Calculated properties

The reaction O-H* + BCl3 + MeNH2 → O-BCl2* + MeNH2·HCl (first ligand exchange) on α-cristobalite SiO2(101) with 4.9 single silanols per nm² (1.63 nm² cell) was studied in HSE06-D3(BJ)//r2SCAN+rVV10 with a CCSD(T) cluster correction (remark: r2SCAN+rVV10 missed its lab check on barriers; a barrierless path may exist; a higher saddle may lie on the way; the saddle covers only a later part of the step), where its activation barrier from the start of the path equals 0.24 eV, its ETS relative to the separated reactants equals -2.41 eV and its overall barrier height including desorption, max(Ej − Ei) over all states i and later states j equals 1.55 eV.
Dissolved Mn in Zr (P63/mmc) was studied in RPBE on r2SCAN geometries (remark: the same calculation in r2SCAN missed its lab check on differences between solutes), where its activation energy for vacancy-mediated diffusion at equilibrium, referenced to the most stable site equals 2.91 eV.
Within PBEsol, Si (P6₃/mmc, hexagonal) (hexagonal-diamond structure, in tension along [10-10], other stresses relaxed) is found to have a true tensile stress at 15% strain of 17.8 GPa, a true tensile stress at 17.5% strain of 18.4 GPa, a true tensile stress at 20% strain of 18.5 GPa and a true tensile stress at 22.5% strain of 18.3 GPa.
A Ga atom (bonded to 4 O; to 5 O without the defect; 3.84 Å from the defect) at an O vacancy (charge +2; the missing O was bonded to 3 In and 1 Zn; nearest metals In at 2.1 Å, In at 2.4 Å, In at 2.7 Å, Zn at 2.8 Å and Zn at 3.4 Å) in amorphous multicomponent oxide with In, Ga and Zn cations in a mole ratio of 2:1:3 was studied in r2SCAN (remark: not checked against measurements; a learned potential made the glass; includes a lasting rearrangement of the glass; without the cell's charged background, about 0.2 eV higher per unit of positive charge; with the core hole its sign may differ), where its initial-state Ga 1s binding energy relative to the average for gallium in the defect-free film equals 0.09 eV and its Ga 1s BE shift (initial state only, same atom, defective minus pristine) equals 0.04 eV.